DFT results

Si(111), with one H on each top Si atom, reaction Si-H* + MgCp2 → Si-Mg(C5H5)* + CpH (ligand exchange on a hydrogen-ended surface), 1.15 nm² cell by RPBE//r2SCAN+rVV10 (remark: not checked against measurements) → E_ads before reaction (negative = bound) 0.26 eV, E_rxn (non-interacting reactants to non-interacting products) 0.63 eV, energy of the adsorbed products relative to the separated reactants, prior to desorption 0.90 eV, ΔE_des (gaseous product) -0.27 eV